Simulation summary

At the PBEsol ΔSCF on r2SCAN+rVV10 geometries level, a surface O atom (bonded to Si, and to Si of the adsorbate; 0.1 Å above the adsorbate-free surface's top heavy atom) beside the adsorbed product of the step O-SiH2(NEt2)* + H → O-SiH2* + HNEt2 (earlier: SiH2(NEt2)2 binds at O-H and loses NEt2 as HNEt2) on SiO₂(101) (α-cristobalite, single SiOH: 4.9 nm⁻²) (adsorbed at a surface density of 0.61 × 10¹⁴ per cm²) (remark: its lab check passed, but had no case like this; the product may have lower forms) shows an EB(O 1s) (adsorbate-free surface E_vac = 0, calibrated to one experimental line) of 538.10 eV and an O 1s BE shift from the substrate signal of 0.16 eV. At the r2SCAN ΔSCF on r2SCAN+rVV10 geometries level, a surface O atom (bonded to 2 H and 2 Al; donating an H bond to Cl, donating an H bond to O; level with the adsorbate-free surface's top heavy atom) beside intact adsorbed Si2Cl6 on hydroxylated α-Al2O3(0001), with 15.3 bridging OH per nm² (coverage 0.73 per nm²) (remark: its lab check passed, but had no case like this; partly dissociated, with a bond stretched by over 18%; a bond of the surface opens) shows an EB(O 1s) (adsorbate-free surface E_vac = 0, calibrated to one experimental line) of 537.65 eV, an O 1s BE shift from the substrate signal of 3.41 eV, an initial-state O 1s chemical shift referenced to the substrate signal of 2.70 eV and a final-state term of ΔEB(O 1s) relative to the substrate peak of 0.71 eV. According to HSE06 ΔSCF on r2SCAN+rVV10 geometries, a surface O atom (bonded to 2 Hf, and to In of the adsorbate; level with the adsorbate-free surface's top heavy atom) beside intact adsorbed InMe3 on clean (1̄11)-oriented monoclinic HfO₂ surface (adsorbed at a surface density of 0.76 × 10¹⁴ per cm²) (remark: its lab check passed, but had no case like this) has an EB(O 1s) (adsorbate-free surface E_vac = 0, calibrated to one experimental line) of 534.71 eV and an O 1s BE shift from the substrate signal of -0.78 eV.